The reaction SiH4(g) + H* → SiH3* + H2(g) (exchange with a surface group; the molecule's Si atom gives one of its own H atoms to the leaving group, and takes the surface's) at a surface Si atom on Si(001)-(2×1)-H surface with the in-plane lattice strained +3.0% from its unstrained value (surface cell area 2.51 nm²) was studied in r2SCAN+rVV10, where its TS distance between the two Si atoms that become bonded equals 3.53 angstrom, its d(Si–H) at the TS (bond formed) equals 2.64 angstrom, its TS distance between the two H atoms that become bonded equals 1.15 angstrom, its TS bond length r(Si–H), shortest of 3 bonds broken in the reaction equals 1.50 angstrom, its TS bond length r(Si–H), longest of 3 bonds broken in the reaction equals 1.64 angstrom and its minimum possible magnitude of the imaginary frequency at the saddle point equals 1081 cm⁻¹.